{"formula": "gaseous AlH2I", "xc": "ωB97X-D3(BJ)", "molecular dipole moment [D]": 1.02}
{"formula": "H-passivated Si(001)-2×1", "case": "reaction GeH3SiH3(g) + H* → SiH3* + GeH4(g) (exchange with a surface group; the two bonds swap partners) at a surface Ge atom next to Ge, simulation box cross-sectional area: 2.36 nm2", "xc": "RPBE//r2SCAN+rVV10", "remark": "not checked against measurements", "activation energy from the adsorbed state [eV]": 1.97, "barrier height measured from the separated reactants [eV]": 2.36, "reverse activation barrier E_a,r with respect to the adsorbed products [eV]": 2.23, "overall activation energy (maximum energy increase from any state to any later state, including desorption) [eV]": 2.36}
{"formula": "gaseous AlMe(CF3)", "case": "name: methyl(trifluoromethyl)aluminium", "xc": "binary-encounter-Bethe (BEB) theory on Hartree-Fock orbitals with an ωB97M-V threshold", "remark": "not checked against measurements", "total electron-impact ionization cross section Q_ion(50 eV) [Å²]": 8.77, "total electron-impact ionization cross section Q_ion(70 eV) [Å²]": 9.69, "total electron-impact ionization cross section Q_ion(100 eV) [Å²]": 9.82, "total electron-impact ionization cross section Q_ion(200 eV) [Å²]": 8.33, "total electron-impact ionization cross section Q_ion(500 eV) [Å²]": 5.20, "total electron-impact ionization cross section Q_ion(1000 eV) [Å²]": 3.24}
{"formula": "Mo(acac)2* + H* → Mo(acac)* + Hacac* on Mo(321)", "case": "Hacac: acetylacetone (enol), acac: acetylacetonate", "xc": "harmonic transition-state theory on r2SCAN+rVV10//rev-vdW-DF2", "remark": "the same calculation in rev-vdW-DF2 missed its lab check on barriers; a much lower path may exist; DFT didn't follow the whole path", "log10 of the forward reaction rate per site in s⁻¹ at unit coverages and 200 °C": -13.5, "log10 of the forward reaction rate per site in s⁻¹ at unit coverages and 300 °C": -8.5, "log10 of the forward reaction rate per site in s⁻¹ at unit coverages and 400 °C": -5.0, "log10 of the site-normalized backward rate constant in s⁻¹ at unit coverages, 300 °C": -4.5}
{"formula": "h-BN", "case": "substitutional Ga impurity at the B site", "xc": "r2SCAN+rVV10", "Bader charge of the Ga atom in charge state 0 [e]": 1.72, "Bader charge of the Ga atom in charge state -2 [e]": 1.17}
{"formula": "reaction Ir(EtCp)(cod)* + O* → Ir(cyclo[C(CHCH3)CHCHCHCH])(cod)* + OH* on Ir(111)", "case": "cod: 1,5-cyclooctadiene", "xc": "rev-vdW-DF2", "remark": "this method puts whole depositions too far uphill", "ΔE_r (each adsorbed species calculated separately) [eV]": -2.66}
{"formula": "single gas-phase pair of neutral Fe and Zr atoms", "case": "lowest electronic state found, relative to the separated-atom limit", "xc": "scalar-relativistic ωB97M-V", "remark": "not checked against measurements", "E_int at R = 1.2 Å [eV]": 30.50, "E_int at R = 1.3 Å [eV]": 16.18, "E_int at R = 1.4 Å [eV]": 7.792, "E_int at R = 1.5 Å [eV]": 3.129, "E_int at R = 1.6 Å [eV]": 0.759, "E_int at R = 1.8 Å [eV]": -0.467}
{"formula": "GaN:Ge (P6₃mc) with [Ge] = 6.1×10²⁰ cm⁻³ (1.39% of Ga sites)", "case": "neutral dopants in a periodic supercell, undoped r2SCAN lattice parameters, without SOC", "xc": "LAK on r2SCAN geometries", "remark": "the same calculation in HSE06 missed its lab check", "optical effective mass along the c axis (undoped host, rigid bands, same electron concentration) [m₀]": 0.346, "m*_opt ⊥ c (undoped host, rigid bands, same n) [m₀]": 0.388}
{"formula": "gas-phase dissociative ionization e⁻ + GeMe(NMe2) → Ge(NMe2) + CH3⁺ + 2 e⁻", "xc": "B2GP-PLYP-D3(BJ)//ωB97X-D3(BJ)", "remark": "not checked against measurements", "thermochemical threshold E_th(0 K) [eV]": 12.43}
{"formula": "gas-phase reaction TaCl4(OiPr) → TaHCl4 + Me2CO", "xc": "CCSD(T)//PBE0-D3(BJ)", "remark": "not checked against measurements; the saddle lies below the separated products; a structure keeps a stray imaginary mode", "enthalpy of activation at 298 K (one step) [kJ/mol]": 170.5}
{"formula": "bixbyite In2O3", "sg": "Ia-3", "case": "substitutional Cu impurity at the In site, at the In site with 6 O neighbors (average distance 2.19 Å), spin moment 2 μB in the 0 charge state and 1 μB in the -1 charge state, with the 0 charge state in a metastable structure", "xc": "HISS", "remark": "such values missed their lab check", "structural relaxation energy of the q = 0 state from the atomic positions of the q = -1 state [eV]": 0.96, "Huang–Rhys factor in charge state 0, starting from the geometry of charge state -1": 24, "effective vibrational quantum ħΩ at charge 0 along the generalized coordinate Q between charge states 0 and -1 [meV]": 36, "structural relaxation energy of the q = -1 state from the atomic positions of the q = 0 state [eV]": 1.13, "Huang–Rhys factor in charge state -1, starting from the geometry of charge state 0": 32, "effective vibrational quantum ħΩ at charge -1 along the generalized coordinate Q between charge states 0 and -1 [meV]": 31}
{"formula": "the gas-phase dissociative ionization e⁻ + GeCl2Br2 → GeCl2Br⁺ + Br + 2 e⁻", "xc": "B2GP-PLYP-D3(BJ)//ωB97X-D3(BJ)", "remark": "not checked against measurements", "thermochemical threshold E_th(0 K) [eV]": 11.46}